Q: What does revTPSS give for Y6SbAs3Se2 [C2] (remark: doubtful: it includes the strain energy of another functional's geometry)?
A: The mixing energy relative to Y₃Sb₂Se and Y₃As₂Se in the Immm structure is 10.12 meV atom⁻¹.